isolated neutral Ca–W atom pair, lowest electronic state found
functional: scalar-relativistic r²SCAN
E(next) − E(lowest) for the electron configurations found at R = 1.6 Å: 0.69 eV
E(next) − E(lowest) for the electron configurations found at R = 1.8 Å: 0.33 eV
E(next) − E(lowest) for the electron configurations found at R = 2 Å: 0.25 eV
E(next) − E(lowest) for the electron configurations found at R = 2.2 Å: 0.41 eV
E(next) − E(lowest) for the electron configurations found at R = 2.4 Å: 0.08 eV
E(next) − E(lowest) for the electron configurations found at R = 2.6 Å: 0.51 eV

α-cristobalite SiO2(101) surface with a single-silanol density of 4.9 nm⁻², reaction O-ZrCl3* + NH3 → O-ZrCl2(NH2)* + HCl (co-reactant's ligand exchange; following O-H* + ZrCl4 → O-ZrCl3* + HCl; the grafted Zr is bonded to one O and one OH of the surface), 1.63 nm² cell
functional: transition-state theory on r²SCAN+rVV10
remark: this method missed its lab check on barriers; the products lie above the transition state
log10 of the gas-surface reaction rate in s⁻¹ per free site at a reactant gas pressure of 1 Torr and 300 °C: -2.2
log10 of the gas-surface reaction rate in s⁻¹ per free site at a reactant gas pressure of 1 Torr and 400 °C: -1.5
log₁₀ of the first-order rate constant for reaction from the adsorbed state, in s⁻¹, at 100 °C: -8.9
log₁₀ of the first-order rate constant for reaction from the adsorbed state, in s⁻¹, at 200 °C: -4.2
log₁₀ of the first-order rate constant for reaction from the adsorbed state, in s⁻¹, at 300 °C: -1.1
log₁₀ of the first-order rate constant for reaction from the adsorbed state, in s⁻¹, at 400 °C: 1.1

cubic indium phosphide InP (space group F-43m), decohesion between adjacent (110) planes, cut between atomic planes 2.09 Å apart, with In and P outermost on both sides
functional: r2SCAN meta-GGA
rigid-body separation energy E_sep at a crack opening of 1.05 Å: 1.220 J/m^2
rigid-body separation energy E_sep at a crack opening of 1.4 Å: 1.588 J/m^2
rigid-body separation energy E_sep at a crack opening of 1.9 Å: 1.922 J/m^2
rigid-body separation energy E_sep at a crack opening of 2.6 Å: 2.138 J/m^2
rigid-body separation energy E_sep at a crack opening of 3.6 Å: 2.229 J/m^2
unrelaxed W_sep at large separation: 2.260 J/m^2

free-standing 2H-MoTe2 ML with Ti at one Mo site and an H atom adsorbed beside it
functional: dielectric-dependent range-separated hybrid r²SCAN
remark: the same atoms are lower as another defect; such values missed their lab check
(0/+) level relative to the valence band maximum: 0.17 eV
(0/+) level's depth below the conduction band minimum: 1.74 eV
(+1/0) charge transition level relative to the vacuum level: -5.23 eV
(−/0) level relative to the valence band maximum: 0.83 eV
(−/0) level's depth below the conduction band minimum: 1.07 eV
(0/-1) charge transition level relative to the vacuum level: -4.57 eV

gas-phase reaction ZnMe2 + HF → ZnMeF + CH4
functional: r²SCAN-D4//PBE0-D3(BJ)
remark: not checked against measurements; the barrier from the reactants' complex may be much higher
single-step enthalpy barrier at 298 K from separated reactants: 18.2 kJ/mol

diamond cubic Si (space group Fd-3m), W on Si's site, neutral, 2 unpaired electrons, 1e20 defects/cm³
functional: PBEsol (partly with r²SCAN force constants) + T-matrix and Boltzmann transport
remark: the same calculation in r2SCAN missed its lab check; leaves out scattering by the defect's spin or reorientation; from a small supercell, whose images affect the defect strongly
average phonon-defect scattering rate at 1 THz: 2.0 ns⁻¹
average phonon-defect scattering rate at 1.5 THz: 42 ns⁻¹
average phonon-defect scattering rate at 2 THz: 530 ns⁻¹
average phonon-defect scattering rate at 3 THz: 140 ns⁻¹
average phonon-defect scattering rate at 4 THz: 140 ns⁻¹
average phonon-defect scattering rate at 6 THz: 110 ns⁻¹

Ge segregated to a substitutional site at the Σ5 (210)[001] STGB in fcc Cu, one Ge atom per 0.14 nm² of boundary, pulled along its normal at 0 K with the lateral lattice held, 30-site bicrystal 3.6 Å across at its narrowest with boundaries 12 Å apart, strain counted from the clean bicrystal's length, tension positive
functional: RPBE
remark: not fully relaxed
axial stress at an applied strain of 13.5%: 7.3 GPa
axial stress at an applied strain of 15%: 6.9 GPa

3C-SiC, B(i), charge +3, no free-carrier scattering, 1e20 defects/cm³
functional: PBEsol (partly with r²SCAN force constants) + T-matrix and Boltzmann transport
remark: the same calculation in r2SCAN missed its lab check on dopants that give free carriers; the defect's scattering is probably a little low; may not be converged in the phonon mesh
phonon thermal conductivity at 300 K including only the defect's force-constant perturbation and not its mass: 338 W/m·K

h-BN-like Ga0.75Sc0.25N with 12.5% Lu substitution on the cation sublattice, layers constrained to be planar, stress-free, one quasi-random Ga30Sc12Lu6N48 cell
functional: DFT (PBEsol)
remark: not checked against measurements
relative energy with respect to the wurtzite phase: 161.3 meV per formula unit

an O vacancy with added H near the interface of amorphous Al2O3 on amorphous InGaZn4O7, 0.4 Å into the amorphous Al2O3 from interface 2
functional: HSE06 hybrid DFT
remark: one site in one model; one charge is only metastable; the passivant doesn't stay bonded at the defect; a nearby site is lower; a lower state of another sort isn't counted; includes a wider rearrangement of the stack; an unsure charge correction; this method missed its lab check
Et − Ev (+3/+1), a-InGaZn4O7: 3.24 eV

the reaction BHCl* → BCl* + H* on Ru(0001)
functional: optB88-vdW//rev-vdW-DF2
remark: the same calculation in rev-vdW-DF2 missed its lab check
barrier height from the adsorbed reactant to the transition state: 0.01 eV

solid Ga(C14H26N3)(Me)2 (C14H26N3 has SMILES CC(C)(C)NCc1ccc(CNC(C)(C)C)[n-]1), molecular crystal, space group P-1, 2 formula units per primitive cell, hypothetical packing copied from the Al analogue
functional: rev-vdW-DF2
average Ga-N bond distance: 2.129 angstrom
average Ga-C bond distance: 1.983 angstrom
shortest intermolecular C···H distance: 2.36 angstrom
closest intermolecular H···H contact: 2.25 angstrom
shortest intermolecular N···C distance: 3.39 angstrom
shortest intermolecular Ga···C distance: 4.36 angstrom

monoclinic La-Ru compound La5Ru2 (space group C2/c), r2SCAN structure, axes b < c < a
functional: PBEsol + Boltzmann transport with a constant mean free path
remark: the same calculation in r2SCAN missed its lab check
effective carrier density derived from the magnitude of the averaged Hall coefficient at 295 K: 4.41 ×10²² cm⁻³
Hall mobility μH at 295 K per nanometer of mean free path: 0.490 cm²/(V s)

wurtzite AlN with In on 33.3% of the cation sites, (0001) film at +1% biaxial strain, one quasi-random Al32In16N48 cell
functional: r2SCAN meta-GGA
remark: not checked against measurements
static dielectric constant in the c-plane, strain-clamped: 9.35
c-axis static dielectric constant, strain-clamped: 10.71

bare anatase TiO2(101), ordered monolayer of the phosphonic acid C2H7O3P (R-PO(OH)2 → RPO3H* + H*, R = ethyl, H* on a surface anion), 2.58 molecules per nm², 1 per cell
functional: rev-vdW-DF2
⟨N_bonds⟩ (molecule–surface): 2 per molecule
mean d(O_mol–Ti_surf): 2.04 angstrom

single Cu adatom on a (1×1) Cu monolayer on W(110)
functional: r²SCAN+rVV10
remark: this method missed its lab check on metal adatoms; the added element's arrangement is assumed
adatom adsorption energy, E_ads = E(slab+atom) − E(slab) − E(atom): -3.494 eV

the gas-phase dissociative ionization e⁻ + SiCl(NMe2)3 → Si(NMe2)3 + Cl⁺ + 2 e⁻
functional: B2GP-PLYP-D3(BJ)//ωB97X-D3(BJ)
remark: not checked against measurements
thermochemical reaction threshold ΔE(0 K): 17.95 eV

gaseous Rh(OAc), name: (acetato)rhodium
functional: r²SCAN-D4//ωB97X-D3(BJ)
remark: not checked against measurements
VIE: 8.19 eV
AIE: 7.71 eV
vertical electron affinity (VEA): 0.99 eV

amorphous InGaO_x (In/Ga = 1/1), O atom (bonded to 3 In and 1 Ga; to 3 In without the defect; 3.60 Å from the defect) at an O vacancy (charge 0; the missing O was bonded to 1 In and 2 Ga; nearest metals Ga at 1.6 Å, In at 2.2 Å, Ga at 3.1 Å, Ga at 3.7 Å and In at 3.8 Å)
functional: HSE06 on r²SCAN geometries
remark: such values missed their lab check; a learned potential made the glass
¹⁷O quadrupole coupling C_Q (eQV_zz/h): -4.32 MHz

bare Ge(100) in the p(2×2) buckled-dimer reconstruction, surface Ge atom (bonded to 3 Ge, and to N of the adsorbate; 0.6 Å below the adsorbate-free surface's top heavy atom; one of 3 alike) beside the adsorbed product of the step Hf(NEtMe)4 → Hf(NEtMe)3* + NEtMe*, coverage 0.78 per nm²
functional: HSE06 ΔSCF on r²SCAN+rVV10 geometries
remark: its lab check passed, but had no case like this; a 3p hole stands in for the 3d one; the product may have lower forms
Ge 3d5/2 BE (vs. E_vac of the adsorbate-free surface, one-point calibration to experiment): 34.16 eV
Ge 3d5/2 binding energy shift relative to the substrate peak: 0.34 eV

In-O cleavage reaction in the wet etch of In silicate by aqueous OH⁻ (model cluster In(OH)2(H2O)-OSi(OH)3), 3 further explicit waters, etchant at 1 mol/L, hydrolysis
functional: ωB97M-V/SMD//B3LYP-D4
remark: this method missed its lab check; includes the metal's uptake of water; the metal may hold too few waters; forms with a further bridge, which can be much lower, were left out
relative Gibbs energy of the pre-reactive complex (25 °C, separated reactants as zero): -59.0 kJ/mol
ΔGTS relative to the free reactants for In–O bond scission at 25 °C: -34.6 kJ/mol
free energy of the product complex with respect to the isolated reactants at 25 °C: -40.0 kJ/mol

fluorinated β-Ga2O3 (010) surface with an F coverage of 11.6 nm⁻², reaction Ga* + 3 F* + 3 H(Me2amd)(g) → Ga vacancy + Ga(Me2amd)3(g) + 3 HF(g) (Me2amd = N,N'-dimethylacetamidinate) at a top Ga atom (originally bonded to 3 F and 2 O), 1.37 nm² cell
functional: RPBE//r²SCAN+rVV10
remark: r2SCAN+rVV10 missed its lab check on which materials etch; the surface is metastable, as it has a lower form
overall reaction energy per atom removed: 3.03 eV

W/o-Hf0.5Zr0.5O2/W stack in short circuit ((001)-oriented Pca2_1 film, (110)-oriented metal), 8 cation planes thick, ordered alloy, bcc W strained to fit the film, abrupt single-domain model, polarization counted from cubic fluorite, with 1/6 O removed for each outermost cation at its top interface, polarized away from the top interface
functional: RPBE on r²SCAN+rVV10 geometries
remark: not checked against measurements
Φn(top interface) − Φn(stoichiometric top interface): -0.05 eV

amorphous In-Ga-Zn oxide (In:Ga:Zn = 1:4:1), Ga atom (bonded to 5 O; 2.34 Å from the defect) at an O vacancy holding one H (charge +1; as H on metal; the missing O was bonded to 3 Ga; nearest metals Ga at 1.8 Å, Ga at 2.3 Å, Ga at 2.8 Å, Ga at 3.0 Å and Ga at 3.1 Å)
functional: HSE06 on r²SCAN geometries
remark: such values missed their lab check; a learned potential made the glass
⁷¹Ga quadrupole coupling constant (C_Q): 23.1 MHz

In-Ga-Zn oxide (amorphous, 5:1:6 metal atomic ratio), O atom (neighbours Ga at 1.87 Å (which has 4 O), Zn at 2.01 Å (4 O), In at 2.09 Å (5 O); 2.37 Å from the defect) at an O vacancy (charge +2; the missing O was bonded to 2 In and 1 Zn; nearest metals Zn at 2.1 Å, In at 2.4 Å, In at 2.4 Å, Zn at 3.0 Å and In at 3.3 Å)
functional: HSE06 on r²SCAN geometries
remark: such values missed their lab check; a learned potential made the glass; includes a lasting rearrangement of the glass
¹⁷O quadrupole coupling C_Q (eQV_zz/h): 2.65 MHz
electric field gradient asymmetry parameter: 0.59

a-InGaZnO4 (cooling rate 3 K/ps), O atom (bonded to 2 In and 1 Ga at 1.80 to 2.16 Å), defect-free, quenched sample 7
functional: r2SCAN meta-GGA
remark: such values missed their lab check; a learned potential made the glass
¹⁷O quadrupole coupling C_Q (eQV_zz/h): 5.17 MHz
electric field gradient asymmetry parameter: 0.31

gaseous SiCl2(NH3), name: amminedichlorosilicon
functional: r²SCAN-D4//ωB97X-D3(BJ)
remark: not checked against measurements
VIE: 8.31 eV
AIE: 7.52 eV
adiabatic electron affinity (anion is a weakly bound complex of fragments): 0.70 eV
vertical detachment energy of the anion (weakly bound fragments): 1.80 eV

gas-phase dissociation GeH3Me⁺ (in loosely held pieces) → GeH3 + CH3⁺
functional: ωB97M-V//ωB97X-D3(BJ)
remark: not checked against measurements
E_diss at 0 K: 3.42 eV

gaseous OCH2CF3, name: 2,2,2-trifluoroethoxyl radical
functional: ωB97X-D3(BJ)
Hirshfeld spin population ρs of the C center without bonds to H: 0.00
Hirshfeld spin population per F atom: 0.00

a-HfO2 with a surface OH coverage of 6.7 per nm², reaction [C2H3O2]* + Hf(OtBu)4 → OtBu* + [C2H3O2]Hf(OtBu)3* (Hf(OtBu)4 = tetrakis(tert-butoxo)hafnium) at a full inhibitor layer of acetic acid (bound by AcOH + OH* → C2H3O2* + H2O; 6.7 per nm²), 1.19 nm² cell
functional: optB88-vdW//r²SCAN+rVV10
remark: not checked against measurements; from a constrained structure, not a true saddle; one patch of a glass that a learned potential made; other bonds change too
ΔE‡ relative to the separated reactants: 0.50 eV

tetragonal molybdenum silicide MoSi2 (space group I4/mmm), C11b structure, in shear on (010) along [100], other stresses relaxed
functional: r2SCAN meta-GGA
deformation energy (1.4% strain in shear): 1.7 meV/atom
deformation energy (3.5% strain in shear): 10.4 meV/atom
deformation energy (7% strain in shear): 41.1 meV/atom
deformation energy (10.5% strain in shear): 91.1 meV/atom
deformation energy (14% strain in shear): 158.1 meV/atom

excess oxygen atom in a-Ta2N, mean over cells, no tunneling
functional: r²SCAN + harmonic transition-state theory
remark: not checked against measurements; the glass itself settled at a site, which makes this unsure; a most stable site has a host atom moved to another place, and a lower one may have been missed; for H in metallic glasses such barriers are mostly above the measured ones; a learned potential made the glass; may be off by several orders of magnitude
log₁₀ D (D in m²/s) at 25 °C: -42.4
log₁₀ D (D in m²/s) at 100 °C: -35.2
log₁₀ D (D in m²/s) at 400 °C: -22.5